When a C atom (in C5H5Mg; bonded to H, 2 C and Mg; one of 5 alike) of reacted MgCp2 (split into C5H5Mg (on Co) and C5H5 (on Co)) on bare Co(0001) (coverage 1.19 per nm²) is calculated with r2SCAN ΔSCF on r2SCAN+rVV10 geometries (remark: not checked against measurements; other products may be lower; the hole is probably overscreened in this small cell; a charge-transfer final state, so the main line may lie higher), the core-level C 1s binding-energy shift (relative to C bonded to H, 2 C and Mg in gaseous MgCp2, after adding the adsorbate-free surface's work function) is -0.39 eV and the final-state (screening) part of the C 1s shift (relative to C bonded to H, 2 C and Mg in gaseous MgCp2, after adding the adsorbate-free surface's work function) is -1.51 eV. We ran rev-vdW-DF2 on the Ir(C2H4)Cl2/Ir(111) adsorption system (remark: some starts fell apart, so it may be short-lived) and found that its Bader charge on the adsorbate (net) is -0.21 e, its Δφ on adsorption at 1.03 nm² per adsorbate is -0.75 eV and its highest harmonic wavenumber of the adsorbate is 3108 cm⁻¹. We ran r2SCAN+rVV10 on H2S on α-quartz SiO2(0001) with a surface F density of 9.7 nm⁻² (adsorbed as the whole molecule, 0.70 per square nanometre) and found that its deformation energy of the surface is 0.02 eV, its distortion energy of the adsorbate, E_dist,ads is 0.00 eV, its interaction energy between the distorted adsorbate and distorted surface is -0.25 eV, its non-local van der Waals contribution to the adsorption energy is -0.11 eV, its change in vibrational zero-point energy (ZPE) due to adsorption is 0.04 eV and its highest harmonic vibrational frequency of the adsorbate is 2720 cm⁻¹. We ran r2SCAN+rVV10 on an isolated Cu adatom on strained Mo(110) (in-plane ε_xx = ε_yy = −1.5%) and found that its minimum adatom–Mo distance at the TS of the lowest-barrier hop is 2.48 Å, its height h at the TS of the most favorable hop, above the top atom of the clean surface is 2.04 Å, its Bader charge at the transition state of the lowest-barrier hop is -0.21 e and its size of the adatom's Hirshfeld spin moment at the activated state of the easiest hop is 0.00 μ_B.